First-principles data

the gas-phase ion-pair formation e⁻ + IrCl4 → IrCl3⁺ + Cl⁻ + e⁻ | PBE0-D3(BJ)//ωB97X-D3(BJ) (remark: not checked against measurements; a ground state's spin is unsure) | thermochemical onset at 0 K 8.21 eV
the gas-phase dissociative ionization e⁻ + WO2(NMe2) → WO(NMe2)⁺ + O + 2 e⁻ | r²SCAN-D4//ωB97X-D3(BJ) (remark: not checked against measurements; a ground state's spin is unsure) | thermochemical onset at 0 K 14.82 eV
gas-phase electron-impact dissociative ionization PdOCl + e⁻ → Cl⁺ + PdO + 2e⁻ | ωB97M-V//ωB97X-D3(BJ) (remark: not checked against measurements) | thermochemical onset at 0 K 15.84 eV
gas-phase dissociative ionization e⁻ + AlMe2(NMe2) → AlMe(NMe2) + CH3⁺ + 2 e⁻ | r²SCAN-D4//ωB97X-D3(BJ) (remark: not checked against measurements) | thermochemical onset at 0 K 13.43 eV
gas-phase dissociative ionization e⁻ + SiCl3(OMe) → SiCl3 + OCH3⁺ (rearranged) + 2 e⁻ | r²SCAN-D4//ωB97X-D3(BJ) (remark: not checked against measurements) | thermochemical onset at 0 K 12.10 eV
gas-phase DEA reaction BFI2 + e⁻ → BI2 + F⁻ | CCSD(T)//ωB97X-D3(BJ) (remark: not checked against measurements) | thermochemical onset at 0 K 3.50 eV
gas-phase DEA pathway of Rh(CO)2 with Rh(CO)⁻ as the ionic fragment and CO as the neutral fragment | B2GP-PLYP-D3(BJ)//ωB97X-D3(BJ) (remark: not checked against measurements) | thermochemical onset at 0 K 0.02 eV
gas-phase dissociative ionization e⁻ + PMe2(NCO) → PMe2 + NCO⁺ + 2 e⁻ | r²SCAN-D4//ωB97X-D3(BJ) (remark: not checked against measurements) | thermochemical onset at 0 K 15.43 eV
gas-phase dissociative ionization e⁻ + Co(CO)(NO)(NCMe) → Co(CO)(NCMe)⁺ + NO + 2 e⁻, NCMe: acetonitrile | ωB97M-V//ωB97X-D3(BJ) (remark: not checked against measurements; spin-contaminated) | thermochemical onset at 0 K 6.96 eV
gas-phase ion-pair formation e⁻ + Si(NH2)(OMe)2 → Si(NH2)(OMe)⁺ + OCH3⁻ + e⁻ | ωB97M-V//ωB97X-D3(BJ) (remark: not checked against measurements) | thermochemical onset at 0 K 9.51 eV
gas-phase ion-pair formation e⁻ + BMe2(OMe) → BMe(OMe)⁺ + CH3⁻ + e⁻ | B2GP-PLYP-D3(BJ)//ωB97X-D3(BJ) (remark: not checked against measurements) | thermochemical onset at 0 K 9.95 eV
gas-phase reaction e + AlH(NiPr2) → NiPr2⁺ + AlH⁻ + e (ion-pair formation, rearranged cation) | ωB97M-V//ωB97X-D3(BJ) (remark: not checked against measurements) | thermochemical onset at 0 K 7.28 eV
electron ionization of gaseous InH3(PH3) with neutral loss of InH3 to leave PH3⁺ and 2 free electrons | PBE0-D3(BJ)//ωB97X-D3(BJ) (remark: not checked against measurements) | thermochemical onset at 0 K 10.16 eV
gas-phase ion-pair formation e⁻ + MePO3H2 → CH3PO2OH⁺ (rearranged) + H⁻ + e⁻, parent molecule: methylphosphonic acid | CCSD(T)//ωB97X-D3(BJ) (remark: not checked against measurements) | thermochemical onset at 0 K 11.91 eV
the gas-phase dissociative ionization e⁻ + ZrF4(OH2) → ZrF4 + H2O⁺ + 2 e⁻ | B2GP-PLYP-D3(BJ)//ωB97X-D3(BJ) (remark: not checked against measurements) | thermochemical onset at 0 K 13.20 eV
FeI(CO)4⁻ + I dissociation channel of electron attachment to an isolated FeI2(CO)4 molecule | ωB97M-V//ωB97X-D3(BJ) (remark: not checked against measurements; far from the other functionals; the double hybrid and the other functionals disagree) | thermochemical onset at 0 K -0.69 eV